Formula; Symmetry; Method; Result; experimental value
Pt₆Ga₈Ge; R3̄, rhombohedral; DFT (r2SCAN); "5d-projected local density of states at the Fermi level per eV per platinum atom 0.13; 4s-projected local density of states at the Fermi level per eV per gallium atom 0.064; 4p-projected local density of states at the Fermi level per eV per gallium atom 0.13; 4s-projected local density of states at the Fermi level per eV per germanium atom 0.081; 4p-projected local density of states at the Fermi level per eV per germanium atom 0.18"; -
CsSbO₂; C2/c, monoclinic; DFT (r2SCAN); "shear modulus G 12.6 GPa; elastic modulus (E) 32.3 GPa; Poisson's ratio (μ) 0.28; mass density 4.94 g cm⁻³; modulus of hydrostatic compression 19.6 GPa; A^U 3.6"; -
lutetium orthovanadate; P4/nbm, tetragonal; DFT (r2SCAN); "absolute value of eQV_zz/h at the vanadium nucleus 10.4 MHz; maximum vanadium nuclear quadrupole resonance (NQR) frequency 2.22 MHz; Vzz(O) -4.18 ×10²¹ V/m²; asymmetry parameter of the electric field gradient at O 0.65; absolute value of eQV_zz/h at the oxygen nucleus 2.59 MHz; maximum oxygen nuclear quadrupole resonance (NQR) frequency 0.726 MHz"; -
pyrochroite Mn(OH)2; P-3m1; r2SCAN+U+rVV10 shifted to the HSE06 gap; "index of refraction at 589 nm for light polarized perpendicular to the c-axis 1.75; refractive index along the c axis at 589 nm 1.72"; refractive index 1.72 (pyrochroite, at 589 nm, in the basal plane, natural mineral), refractive index 1.68 (pyrochroite, at 589 nm, along c, natural mineral)
Y₂Co₄GaGe₃; P4̄m2, tetragonal; DFT (r2SCAN); "elastic constant C11 172 GPa; elastic constant C12 75.5 GPa; elastic constant C13 95.2 GPa; elastic constant C33 161 GPa; elastic constant C44 64.1 GPa; elastic constant C66 49.4 GPa"; -
BaZr(AsO₄)₂; C2/m, monoclinic; hybrid DFT (HSE06); theoretical Eg 5.73 eV; -
TiTaZn₂; P4/mmm, tetragonal; DFT (r2SCAN); "density of states at the Fermi level with spin-orbit coupling 0.42 per eV per atom; cohesive energy per atom with spin-orbit coupling (SOC) 3.93 eV per atom"; -
ZrPd2Ag; Pmmn; DFT (r2SCAN); "Drude plasma energy ħΩ_p 4.62 eV; root-mean-square Fermi velocity 5.72 ×10⁵ m/s; ρλ 13.9 ×10⁻¹⁶ Ω m²; lowest plasma frequency ωp 3.51 eV; largest principal plasma frequency 5.12 eV; resistivity scaling figure of merit ρλ for the best axis 11.3 ×10⁻¹⁶ Ω m²"; -